LiYSb₂ (P4/nmm, tetragonal), ISPIN = 1
functional: r²SCAN
bulk modulus: 55 GPa

TlAl₃TeO₈ (R3̄m, rhombohedral)
functional: r²SCAN+rVV10
bulk modulus: 63 GPa

LaCo₂Ni₂B₄ (P4̄, tetragonal)
functional: r²SCAN
bulk modulus: 190 GPa

ScNiAs (P63/mmc), no spin
functional: r²SCAN
bulk modulus: 126 GPa

YZn₂ (Imma, orthorhombic)
functional: PBE
bulk modulus: 66 GPa

EuMoCN (R3m)
functional: PBE
bulk modulus: 189 GPa

TlBiF₆ (P6̄, hexagonal)
functional: r²SCAN
bulk modulus: 69 GPa

GdVB4 (Cmmm)
functional: r²SCAN
bulk modulus: 208 GPa

MgVB4 (Immm), no spin
functional: r²SCAN
bulk modulus: 216 GPa

NaBrF4 (I4/mcm)
functional: r²SCAN
bulk modulus: 34 GPa

Sm₃Ir₄Ga₄ (Immm, orthorhombic)
functional: PBE
bulk modulus: 118 GPa

Lu₃SnN (Pm3̄m, cubic)
functional: r²SCAN
bulk modulus: 106 GPa

Ti₃Ni₃ZnSi₂ (P6̄2m, hexagonal)
functional: r²SCAN
bulk modulus: 172 GPa

antiperovskite Cr3GaN (Pm-3m), no spin
functional: r²SCAN
bulk modulus: 258 GPa

V₂Rh₃Ir₃ (R3̄m, rhombohedral)
functional: r²SCAN
bulk modulus: 316 GPa

RbPt₂CdIn (I4̄m2, tetragonal)
functional: r²SCAN
bulk modulus: 72 GPa

Na₃La₃Sn₂Ge (Pmc2₁, orthorhombic)
functional: r²SCAN
bulk modulus: 43 GPa

NaTlPo (Pnma, orthorhombic)
functional: r²SCAN+rVV10
bulk modulus: 22 GPa

Sm2Zn6Ge3 (P-62m)
functional: PBE
bulk modulus: 78 GPa

TlAl₂PS₆ (I4/mcm, tetragonal)
functional: r²SCAN+rVV10
bulk modulus: 19 GPa

VBe₂ (Fd3̄m, cubic)
functional: r²SCAN
bulk modulus: 161 GPa

TiSnSb (Fddd)
functional: r²SCAN
bulk modulus: 91 GPa

barium digermanide (Cmmm, orthorhombic)
functional: r²SCAN
bulk modulus: 42 GPa

EuMo₂Al₄ (I4/mmm, tetragonal)
functional: r²SCAN
bulk modulus: 125 GPa

KYPt₂As₂ (P6₃/mmc, hexagonal)
functional: r²SCAN
bulk modulus: 67 GPa

scandium oxide bromide (Pmmn, orthorhombic)
functional: r²SCAN+rVV10
bulk modulus: 39 GPa

LaAg₂ (P6/mmm, hexagonal)
functional: r²SCAN
bulk modulus: 59 GPa

Na2Te (Fm-3m)
functional: r²SCAN+rVV10
bulk modulus: 22 GPa

ZrNbP (Pnma, orthorhombic)
functional: PBE
bulk modulus: 174 GPa

Mg2CdF6 (R-3)
functional: r²SCAN+rVV10
bulk modulus: 34 GPa

VNiP (Pnma, orthorhombic)
functional: r²SCAN
bulk modulus: 227 GPa

Rb₂LiCuO₂ (I4/mmm, tetragonal)
functional: r²SCAN
bulk modulus: 37 GPa